DFT results

Crystal	Symmetry	System	Method	Remark	Hole mass (harmonic mean over directions) [m_e]
Cs2NiBrCl5	I4mm, tetragonal	under biaxial strain of +1.2% in the (001) plane	MS0	doubtful	2.123